Simulation summary

Calculations on gaseous Al(CH2Ph)Cl2 (name: (benzyl)dichloroaluminium) with ωB97M-V//ωB97X-D3(BJ) (remark: not checked against measurements) yield an adiabatic EA of 0.94 eV and a vertical photodetachment energy of the anion of 2.06 eV.
Calculations on gaseous CrO2H (name: hydridodioxochromium) with ωB97M-V//ωB97X-D3(BJ) (remark: not checked against measurements) yield an adiabatic EA of 3.19 eV.
Calculations on gaseous CF3CH2CH2 with ωB97M-V//ωB97X-D3(BJ) (remark: not checked against measurements) yield an adiabatic EA of 0.59 eV.
Calculations on gaseous Ga(CH2SiMe3)Cl (name: chloro(trimethylsilylmethyl)gallium) with ωB97M-V//ωB97X-D3(BJ) (remark: not checked against measurements) yield an adiabatic EA of 2.09 eV.
With B2GP-PLYP-D3(BJ)//ωB97X-D3(BJ), we obtain for gaseous Hf(MeCp) (name: (methylcyclopentadienyl)hafnium) (remark: not checked against measurements; spin-contaminated; a ground state's spin is unsure; more diffuse functions might bind the anion more) an adiabatic EA of 0.28 eV.
With B2GP-PLYP-D3(BJ)//ωB97X-D3(BJ), we obtain for gaseous ZrH3 (name: zirconium trihydride) (remark: not checked against measurements; a ground state's spin is unsure) an adiabatic EA of 0.63 eV and a vertical photodetachment energy of the anion of 0.74 eV.
Calculations on gaseous GaMe2(NC4H8) (name: dimethyl(pyrrolidino)gallium) with B2GP-PLYP-D3(BJ)//ωB97X-D3(BJ) (remark: not checked against measurements; the ion is at best metastable) yield an adiabatic EA of -0.20 eV and a vertical photodetachment energy of the anion of 0.62 eV.
Calculations on gaseous NiI(NH2) (name: amidoiodonickel) with r2SCAN-D4//ωB97X-D3(BJ) (remark: not checked against measurements) yield an adiabatic EA of 1.99 eV.
With CCSD(T)//ωB97X-D3(BJ), we obtain for gaseous TeMe(NHMe) (name: methyl(methylamido)tellurium) (remark: not checked against measurements; the ion is at best metastable) an adiabatic EA of 0.00 eV and a vertical photodetachment energy of the anion of 1.09 eV.
Calculations on gaseous Ge(dmamp)2 (name: bis(1-dimethylamino-2-methyl-2-propoxo)germanium) with r2SCAN-D4//ωB97X-D3(BJ) (remark: not checked against measurements; the ion is at best metastable) yield an adiabatic EA with rearrangement of the anion of -0.44 eV and a vertical electron detachment energy of the rearranged anion of 0.84 eV.
With B2GP-PLYP-D3(BJ)//ωB97X-D3(BJ), we obtain for gaseous NS (name: nitrogen monosulfide) an adiabatic EA of 1.23 eV.
With ωB97M-V//ωB97X-D3(BJ), we obtain for gaseous InMe(StBu) (name: (tert-butanethiolato)(methyl)indium) (remark: not checked against measurements) an adiabatic EA of 1.89 eV.